glassy InGaZnO₄, O atom (neighbours Ga at 1.93 Å (which has 4 O), Zn at 1.96 Å (3 O), In at 2.13 Å (5 O), In at 2.48 Å (5 O); 2.03 Å from the defect) at an O vacancy (charge +2; the missing O was bonded to 2 In and 1 Zn; nearest metals In at 1.9 Å, In at 2.3 Å, Zn at 2.4 Å, Ga at 3.4 Å and Ga at 3.5 Å), convolved with a 1 eV broadening function, energies calibrated on the observed peak of ZnO / r2SCAN with half a core hole (remark: not checked against measurements; a learned potential made the glass; includes a lasting rearrangement of the glass) / O K-edge absorption cross section at the 1st of 2 peaks 1.03 Mb / O K-edge XAS intensity at the top of peak 2 of 2 (as a cross section) 1.12 Mb
amorphous In-Ga-Zn oxide (In:Ga:Zn = 1:3:2), O atom (neighbours Ga at 1.81 Å (which has 4 O), Zn at 2.01 Å (4 O), In at 2.17 Å (6 O)), defect-free, quenched sample 1, 1 eV broadening, energy scale calibrated to ZnO's measured peak / r2SCAN with half a core hole (remark: not checked against measurements; a learned potential made the glass) / O K-edge absorption cross section at the 1st of 3 peaks 1.00 Mb / O K-edge XAS intensity at the top of peak 2 of 3 (as a cross section) 0.70 Mb / O K-edge absorption cross section at the 3rd of 3 peaks 1.01 Mb
In-Ga-Zn oxide (amorphous, 1:1:2 metal atomic ratio), O atom (neighbours Zn at 1.89 Å (which has 4 O), Zn at 1.93 Å (4 O), Zn at 2.04 Å (4 O), Zn at 2.40 Å (5 O)), quenched structure 2, no defects, broadening of 1 eV, energy axis shifted so the ZnO peak matches experiment / LAK with a full core hole on r2SCAN geometries (remark: not checked against measurements; a learned potential made the glass) / O K-edge absorption cross section at the 1st of 3 peaks 1.14 Mb / O K-edge XAS intensity at the top of peak 2 of 3 (as a cross section) 0.48 Mb / O K-edge absorption cross section at the 3rd of 3 peaks 0.42 Mb
amorphous In-Ga oxide (In:Ga = 1:1), O atom (neighbours Ga at 1.83 Å (which has 5 O), In at 2.09 Å (6 O), In at 2.24 Å (6 O)), defect-free, quenched sample 4, 1 eV broadening, energy scale calibrated to ZnO's measured peak / LAK with a full core hole on r2SCAN geometries (remark: not checked against measurements; a learned potential made the glass) / O K-edge absorption cross section at the 1st of 3 peaks 0.92 Mb / O K-edge XAS intensity at the top of peak 2 of 3 (as a cross section) 0.85 Mb / O K-edge absorption cross section at the 3rd of 3 peaks 0.37 Mb
In-Ga-Zn oxide (amorphous, 4:2:3 metal atomic ratio), O atom (neighbours In at 2.05 Å (which has 5 O), In at 2.10 Å (5 O), In at 2.11 Å (6 O)), quenched structure 2, no defects, broadening of 1 eV, energy axis shifted so the ZnO peak matches experiment / LAK with a full core hole on r2SCAN geometries (remark: not checked against measurements; a learned potential made the glass) / O K-edge absorption cross section at the 1st of 2 peaks 1.01 Mb / O K-edge XAS intensity at the top of peak 2 of 2 (as a cross section) 0.68 Mb
In-Ga-Zn oxide (amorphous, 2:1:1 metal atomic ratio), O atom (neighbours Zn at 1.95 Å (which has 4 O), In at 2.22 Å (5 O), In at 2.22 Å (6 O), Zn at 2.34 Å (5 O)), quenched structure 4, no defects, broadening of 1 eV, energy axis shifted so the ZnO peak matches experiment / r2SCAN with a full core hole (remark: not checked against measurements; a learned potential made the glass) / O K-edge absorption cross section at the 1st of 2 peaks 1.21 Mb / O K-edge XAS intensity at the top of peak 2 of 2 (as a cross section) 0.83 Mb
In-Ga-Zn oxide (amorphous, 4:1:1 metal atomic ratio), O atom (neighbours Ga at 1.83 Å (which has 5 O), Zn at 1.94 Å (5 O), Zn at 2.10 Å (5 O), In at 2.17 Å (6 O)), quenched structure 2, no defects, broadening of 1 eV, energy axis shifted so the ZnO peak matches experiment / r2SCAN with a full core hole (remark: not checked against measurements; a learned potential made the glass) / O K-edge absorption cross section at the 1st of 3 peaks 0.88 Mb / O K-edge XAS intensity at the top of peak 2 of 3 (as a cross section) 0.80 Mb / O K-edge absorption cross section at the 3rd of 3 peaks 0.90 Mb